First-principles data

Calculations on strontium calcium platinum oxide (Sr3CaPtO6) (R-3c) with MACE-MPA-0 (machine-learned potential) yield a bulk modulus K of 99 GPa.